First-principles data

formula & space group & method & remark & net magnetization [μB per atom] \\
\hline
BaFe2P2 & I4/mmm & r2SCAN & - & 0.00 \\
tetragonal SrZn(CO$_{3}$)$_{2}$ & #118 & LDA & - & 0.00 \\
tetragonal MnCoRh$_{3}$Be & #129 & r2SCAN & - & 0.09 \\
Mn7Co6Al7 & P4/mmm & r2SCAN & the magnetic order is undecided & 0.14 \\
tetragonal KMnCl$_{2}$ & #123 & r2SCAN+U & - & 0.00 \\
hexagonal MnCoSi & - & r2SCAN & - & 0.00 \\
Ca9Sb4As2O2 & I4/m & r2SCAN+rVV10 & - & 0.00 \\
Mo2Ni3Si & P63/mmc & r2SCAN & the magnetic order is undecided & 0.24 \\
trigonal FeF$_{3}$ (iron(III) fluoride) & #163 & r2SCAN+U & - & 0.00 \\
tetragonal Be$_{5}$Mn$_{2}$Cr$_{2}$S$_{9}$ & #119 & r2SCAN & - & 0.00 \\
BaZn(CO3)2 & R-3c & r2SCAN & - & 0.00 \\